Calculated properties

Compound & Symmetry & Theory & Result \\
\hline
La5C2Br9 & No. 62 & r²SCAN+rVV10 & energy offset between the first and second valence bands 0.00 eV \\
Ti2TaNb & No. 63 & DFT-r2SCAN & B0 145 GPa \\